Computed values

Compound, Symmetry, Case, Method, Result
PtAgF6, P-31c, -, SevenNet-l3i5 (machine-learned potential), elastic Debye temperature 164.5 K
YBO2Se, Cmc21, +1.2% uniaxial strain along [010], SG4, mean electron mass 2.11 electron masses